Calculations on the reaction [C2H3O2]* + Ru(C6H6)(chd) → [C2H3O2]Ru(C6H6)* + chd (Ru(C6H6)(chd) = (benzene)(1,3-cyclohexadiene)ruthenium) at a full inhibitor layer of acetic acid (bound by AcOH + NH2* → C2H3O2* + NH3; 4.3 per nm²), less one molecule per cell, on amorphous Si3N4 with 4.3 NH2 and 4.3 NH per nm² (1.16 nm² cell) with optB88-vdW//r2SCAN+rVV10 (remark: not checked against measurements; its edge-sharing tetrahedra may be unusually reactive; one patch of a glass that a learned potential made; the slab has a lower form) yield a reaction energy (from the separated reactants to the separated products) of 2.05 eV.
With r²SCAN, we obtain for an In atom (neighbours O at 2.12, 2.15, 2.19, 2.21, 2.26 and 2.43 Å; nearest metal Zn at 3.11 Å; 5.46 Å from the defect) at an O vacancy holding one H (charge 0; as H on metal; the missing O was bonded to 4 In; nearest metals In at 2.0 Å, In at 2.2 Å, In at 2.2 Å, In at 2.7 Å and Zn at 3.6 Å) in amorphous In-Zn-O with In:Zn = 2:1 (remark: a learned potential made the glass; it may ionize in a larger cell; this form is never the stable one in HSE06) a net s spin on the atom (in its PAW sphere) of 0.003 electrons, a net p spin on the atom (in its PAW sphere) of 0.002 electrons and a net d spin on the atom (in its PAW sphere) of 0.001 electrons.
Calculations on Si–Si bond rupture on H₂O attack in aqueous medium (silicon represented by the cluster SiH2(OH)–SiH2F) (pure water, 3 explicit water molecules added, via the associative pathway) with ωB97M-V/C-PCM//B3LYP-D4 (remark: this method missed its lab check; the change with temperature is unreliable) yield a log10 of the Eyring rate per bond in s⁻¹ (80 °C, in pure water) of -4.6 and a log10 of the Eyring rate per bond in s⁻¹ (160 °C, in pure water) of -3.0.
With rev-vdW-DF2, we obtain for the decomposition IrH* ⟶ Ir* + H* over Al/Ir-terminated IrAl(110) (remark: this method missed its lab check) an activation barrier from the adsorbed reactant of 0.03 eV.
Calculations on a 5-layer stack of WSe2 in AbA BcB AbA BcB CbC stacking (sites lettered from the bottom, anions in capitals) with r2SCAN+rVV10 (remark: not checked against measurements) yield a calculated band gap of 1.2 eV.
Calculations on the gas-phase reaction [Ga(CF3)3]2 → 2 Ga(CF3)3 with a collision-limit estimate on ωB97M(2)//PBE0-D3(BJ) (remark: not checked against measurements; the dimer is a loose pair) yield a log10 of an upper bound on the high-pressure rate constant in s⁻¹ (200 °C) of 10.0, a log10 of an upper bound on the high-pressure rate constant in s⁻¹ (300 °C) of 11.7 and a log10 of an upper bound on the high-pressure rate constant in s⁻¹ (400 °C) of 13.0.
With optB88-vdW//rev-vdW-DF2, we obtain for on Ni(111), the step BHOC(CH3)(CHC(CH3)(O))(a) → acac(a) + BH(a) (acac: acetylacetonate) (remark: not checked against measurements) a reaction energy (each species adsorbed separately) of 0.57 eV.
With r2SCAN+rVV10//rev-vdW-DF2, we obtain for Ru(PF2)2(PF3) adsorbed on Ru(0001) (remark: the same calculation in rev-vdW-DF2 missed its lab check; a ligand is bound by another atom than usual) a formation energy (against Ru(s), HF(g), PH3(g) and H2(g)) of -8.79 eV.
Calculations on the gas-phase reaction WF6(OMe2) → WF6 + Me2O with PBE0-D3(BJ) (remark: a ligand is only loosely held) yield a W-O distance to the leaving ligand in the reactant of 3.672 Å, a total Wiberg-Mayer bond order to the leaving ligand of 0.00, a Bader charge on the leaving ligand in the reactant of 0.01 e and an electronic dissociation energy to unrelaxed fragments of 14 kJ/mol.
With transition-state theory on ωB97M-V//r2SCAN+rVV10 (no better than guessing on published processes), we obtain for the initial uptake of BCl3 with no inhibitor on H/Ge(100)-(2×1) (1 H per dimer atom) vs a-SiO2 (OH density 4.1 nm⁻²) (precursor gas at 10 Pa) (remark: r2SCAN+rVV10 missed its lab check on sticking probabilities; first steps on ideal surfaces, not a film's selectivity; one patch of a glass that a learned potential made; the limits are for a further step that takes 1 s or no time; the slab has a lower form; this approach missed its lab check on selectivity) a lower limit of log10 of the uptake rate on H-terminated Ge over that on SiO2 (400 °C) of -12.8, a lower limit of log10 of the uptake rate on H-terminated Ge over that on SiO2 (500 °C) of -11.1, a lower limit of log10 of the uptake rate on H-terminated Ge over that on SiO2 (600 °C) of -9.7, a upper limit of log10 of the uptake rate on H-terminated Ge over that on SiO2 (400 °C) of -5.1, a upper limit of log10 of the uptake rate on H-terminated Ge over that on SiO2 (500 °C) of -4.4 and a upper limit of log10 of the uptake rate on H-terminated Ge over that on SiO2 (600 °C) of -3.8.
With optB88-vdW//rev-vdW-DF2, we obtain for CH3C(O)CHC(CH2)O* dissociation to CH3CCHC(CH2)O* and O* on the Co/Si-terminated CoSi(100) surface with 15.4 preadsorbed Si atoms per nm² (1.17 nm² of surface per periodic cell) (remark: not checked against measurements; the surface itself rearranges; an adsorbed state may be short-lived) a reaction energy (each species adsorbed separately) of -1.20 eV.
With r2SCAN+rVV10, we obtain for K (single atom) / free-standing pristine 1L 1T-HfSe2 (as adsorbed, periodic sheet model with 48 atoms) (remark: the spin state depends on the k-mesh) a highest filled level relative to the vacuum (on the atom's side) of -3.90 eV and a lowest empty level relative to the vacuum (on the atom's side) of -3.83 eV.